Simulation summary

According to TM, V₂MoCrN₄ (space group P6̄m2) (constrained to the Ta₂MoCrN₄ lattice) has a density of states N(E) averaged over approximately EF ± 0.2 eV of 0.570 states/eV per atom.
At the HSE06 hybrid DFT level, Ag₂Si₃ (space group P3̄m1) shows a density of states N(E) averaged over approximately EF ± 0.2 eV of 0.224 states/eV per atom.
According to r2SCAN meta-GGA, ScTiNi₄Al₂ (space group P6̄m2) has a density of states N(E) averaged over approximately EF ± 0.2 eV of 0.782 states/eV per atom, a Hill-averaged shear modulus GH of 53.52 GPa, a VRH-averaged elastic modulus E of 143.0 GPa, a second-order elastic constant C11 of 241.7 GPa, a second-order elastic constant C12 of 108.0 GPa and a second-order elastic constant C13 of 100.3 GPa.
According to DFT (PBEsol), VMo₇ (space group P4/mmm) has a density of states N(E) averaged over approximately EF ± 0.2 eV of 0.551 states/eV per atom.
At the r2SCAN meta-GGA level, Sc₂TiInO₆ (space group R3) (under 4 GPa pressure) shows a density of states N(E) averaged over approximately EF ± 0.2 eV of 0.348 states/eV per atom, an electron spin polarization in an energy window around EF of 100 % and a highest spin magnetic moment among all atomic sites of 0.779 μ_B.
According to r²SCAN-L, LaHfP2 (space group R-3m) has a density of states N(E) averaged over approximately EF ± 0.2 eV of 0.370 states/eV per atom and an average vF of 6.356 10⁵ m/s.
According to SCAN+rVV10, SnSTe (space group R3̄m) has a density of states N(E) averaged over approximately EF ± 0.2 eV of 0.302 states/eV per atom and an energy difference ΔE with respect to the P2/m phase of 50.18 meV/atom.
At the LAK level, Nb2CoAl3 (space group R-3m) shows a density of states N(E) averaged over approximately EF ± 0.2 eV of 0.758 states/eV per atom.
At the LAK level, Sc₂Cd (space group I4/mmm) shows a density of states N(E) averaged over approximately EF ± 0.2 eV of 1.325 states/eV per atom and an average vF of 2.731 10⁵ m/s.
According to AM05, Ca4Au4AlCd (space group Pmmm) has a density of states N(E) averaged over approximately EF ± 0.2 eV of 0.531 states/eV per atom.
At the DFT-LDA level, CrRu2Pt6 (space group C2/m) (on the lattice of CrRu2Rh6) shows a density of states N(E) averaged over approximately EF ± 0.2 eV of 1.123 states/eV per atom.
At the revTPSS level, InGa₃N₃Sb (space group Cm) shows a density of states N(E) averaged over approximately EF ± 0.2 eV of 0.170 states/eV per atom.